Formula & Symmetry & Functional & Result \\
\hline
W2HfO8 & #198 & HSE06 & calculated least direct gap 5.59 eV; density 5.80 g/cm³; energy above competing phases 5 meV/atom \\
Pt6MnU & #123 & r2SCAN & largest atomic moment 4.30 μB; magnetisation 0.52 T; size of the spin polarisation at Fermi level 55 %; lead of parallel spins over the best other order 19 meV per magnetic atom \\